First-principles data

U$_5$Si$_3$C (space group P6$_3$/mcm, no. 193) (spin polarization neglected) was studied in r²SCAN, where its density ρ equals 12.89 g/cc, its cohesive energy per atom equals 5.65 eV per atom and its electronic DOS g(E$_F$) equals 1.62 per eV per atom.

Within r2SCAN+rVV10, Zn2Be5Mn3S10 (space group P3m1) is found to have a density ρ of 3.20 g/cc, an energy above the convex hull of competing phases of 63 meV per atom and a cohesive energy per atom of 4.28 eV per atom.

Within optB86b-vdW, P$_2$OSI$_6$ (space group P1, no. 1) is found to have a density ρ of 3.83 g/cc and an energy above the convex hull of competing phases of 108 meV per atom.

Within r²SCAN, Y$_2$CBr (space group I4$_1$/amd, no. 141) is found to have a density ρ of 5.45 g/cc, an energy above the convex hull of competing phases of 316 meV per atom, a cohesive energy per atom of 5.14 eV per atom and an electronic DOS g(E$_F$) of 0.35 per eV per atom.

c-trihafnium tetranitride was studied in GGA-PBE, where its density ρ equals 12.86 g/cc, its energy above the convex hull of competing phases equals 75 meV per atom and its cohesive energy per atom equals 7.27 eV per atom. Measurements on Hf3N4 (I-43d) find a density of 13.06 g/cm³ (cubic (c-Hf3N4)).

K$_2$CaY$_2$Se$_5$ (space group R3m, no. 160) was studied in r2SCAN+rVV10, where its density ρ equals 4.06 g/cc, its energy above the convex hull of competing phases equals 45 meV per atom and its cohesive energy per atom equals 4.70 eV per atom.

Within r²SCAN, UTa$_4$N$_5$ (space group P6$_3$/mmc, no. 194) is found to have a density ρ of 15.16 g/cc, a cohesive energy per atom of 7.46 eV per atom and an electronic DOS g(E$_F$) of 0.386 per eV per atom.

NaGeReO$_6$ (space group P312, no. 149) was studied in r²SCAN, where its density ρ equals 5.62 g/cc, its energy above the convex hull of competing phases equals 194 meV per atom and its cohesive energy per atom equals 5.02 eV per atom.

Fe12As5 (space group R32) was studied in r²SCAN, where its density ρ equals 7.84 g/cc, its energy above the convex hull of competing phases equals 72 meV per atom, its cohesive energy per atom equals 4.13 eV per atom and its electronic DOS g(E$_F$) equals 0.45 per eV per atom.

Y$_2$In$_3$N$_5$ (space group Cmc2$_1$, no. 36) was studied in r²SCAN, where its density ρ equals 5.96 g/cc, its energy above the convex hull of competing phases equals 99 meV per atom and its cohesive energy per atom equals 4.68 eV per atom.

Within r2SCAN+rVV10, montroydite (mercury monoxide) (space group Pnma, no. 62) is found to have a density ρ of 10.74 g/cc, an energy above the convex hull of competing phases of 68 meV per atom and a cohesive energy per atom of 2.18 eV per atom. As measured, it has a density of 11.14 g/cm³ (293 K, red form) and a cohesive energy of 400 kJ/mol, or 2.07 eV per atom (heats of formation).

Within r²SCAN, GdCu$_3$O$_6$ (space group C2/m, no. 12) is found to have a density ρ of 5.62 g/cc, an energy above the convex hull of competing phases of 137 meV per atom and a cohesive energy per atom of 4.60 eV per atom.